Q: What does Band-to-band tunnelling model with HSE06 gap and PBE momentum matrix elements give for a 3C-SiC voltage-blocking layer 20 µm thick with a dopant concentration of 4·10¹⁵ cm⁻³ (remark: an upper limit)?
A: The common logarithm of the tunnelling current at the onset of breakdown is -20 A/cm².

Q: What does band-to-band tunnelling in the simulated diode, from HSE06-matched PBE bands give for GaAs (thickness 0.6 µm, doping 3e16 cm⁻³)?
A: The common logarithm of the tunnelling current at the onset of breakdown is -8.49 A/cm².